{"formula": "beta-N4Si3", "case": "N-on-Si antisite, charge +2, spin 1/2, about Cs symmetry, nucleus: N with 3 Si at 1.72 to 1.73 Å, 2.8 Å from the atom with the most spin, mean of 2 alike", "xc": "r2SCAN on HSE06 geometries", "remark": "in a test radical the isotropic part was over 25% off the all-electron value", "isotropic ¹⁴N hyperfine coupling a [MHz]": 1.66, "axial ¹⁴N hyperfine coupling b (A∥ = a + 2b) [MHz]": 1.28}